formula, case, method, total spin moment per cell [Bohr magnetons], largest on-site spin moment [Bohr magnetons]
B1 barium telluride, "Sb_Te, 1 in 16", revPBE, 1, 0.546